rVV10 predicts that a neutral S interstitial in Hf4TiS10 (P-3m1) (45-atom cell, from the pure elements) has a defect formation energy of 1.39 eV.
PBEsol predicts that the (0 1 0) PtAg surface (Pmmn, #59) (7.1 Å thick film) has an electronic DOS in a window of about ±0.2 eV centered on the Fermi energy of 0.621 states/eV per atom.
BEEF-vdW predicts that the (10-10) surface of Ca3ZnAl3Ge2 (P-62m) (18.1 Å film) has an E_vac − EF of 3.12 eV.
HSE06 predicts that Ni3CuAl6 (P3m1, #156) has an electronic DOS in a window of about ±0.4 eV centered on the Fermi energy of 0.179 states/eV per atom, an arithmetic mean of the Voigt and Reuss shear moduli of 92.51 GPa, an E_Hill of 225.6 GPa, an elastic modulus C11 of 247.9 GPa, an elastic modulus C12 of 77.25 GPa and an elastic modulus C13 of 69.30 GPa.
r2SCAN gives a neutral yttrium vacancy defect (VY) in YSc2ZrSb2 (I4mm, #107) (calculated in a cell of 30 atoms) an average outward displacement of the defect's nearest neighbors of -0.067 angstrom and a maximum atomic displacement in the host lattice of 0.115 angstrom.
r2SCAN predicts that MoRu4Co (P-6m2) has a theoretical Eg of 0.00 eV.
HSE06 predicts that the (0 1 0) MoNiB2 surface (P2_1/m, #11) (7.6 Å thick film) (remark: doubtful: it includes the strain energy of another functional's geometry) has a surface energy σ of 3.45 J/m².
When BiOBr (P4/nmm) is measured, the ionisation energy is 5.94 eV (as-prepared powder, UPS). LDA gives a 2D sheet of PbFCl-type BiOBr (thickness of 2 layers) a valence band maximum below the vacuum level of 7.20 eV.
PET-MAD-S 1.6 (machine-learned potential) predicts that RbBrF (I4/mmm) has an arithmetic mean of the Voigt and Reuss shear moduli of 9.45 GPa, an E_Hill of 24.94 GPa, a Hill-averaged Poisson ratio of 0.319, a polycrystalline longitudinal sound velocity of 3.051 km/s, a transverse sound velocity vt of the polycrystalline aggregate of 1.573 km/s and a Debye temperature (elastic) of 175.4 K.
MACE-MPA-0 (machine-learned potential) predicts that iron on the molybdenum site (FeMo) in Ta3Mo2Rh (P4/mmm, #123) (1 of 8 replaced) has a substitution energy E_sub of 0.38 eV.
vdW-DF2 predicts that a neutral indium vacancy defect (VIn) (site 1 of 2) in TlIn4I5 (R-3m, #166) (30-atom supercell, referenced to the pure elements) (remark: doubtful: it includes the strain energy of another functional's geometry) has a defect formation energy of 1.34 eV.
MACE-MPA-0 (machine-learned potential) predicts that Ta2MoIr3 (Pmc21) has an arithmetic mean of the Voigt and Reuss shear moduli of 110.7 GPa, an E_Hill of 294.5 GPa, a maximum zone-centre phonon frequency ω_max of the modelled cell of 180.3 cm-1, a mixing energy relative to MoIr and TaIr in the Pmma structure of 2.444 meV per atom, a Hill-averaged Poisson ratio of 0.330 and a polycrystalline longitudinal sound velocity of 4.897 km/s.